Calculated properties

HSE06 on r2SCAN geometries predicts that an O atom (bonded to 3 Ga at 1.85 to 2.02 Å) in amorphous In-Ga mixed oxide with a molar In-to-Ga ratio of 1:5 (defect-free quenched configuration #8) (remark: such values missed their lab check; a learned potential made the glass) has a quadrupole coupling C_Q of ¹⁷O of 7.10 MHz.

r2SCAN predicts that an O atom (bonded to 2 In and 1 Ga at 1.85 to 2.10 Å) in a-InGaZnO (In:Ga:Zn = 3:2:1) (defect-free quenched configuration #4) (remark: such values missed their lab check; a learned potential made the glass) has a quadrupole coupling C_Q of ¹⁷O of 5.84 MHz and a field-gradient asymmetry η of 0.47.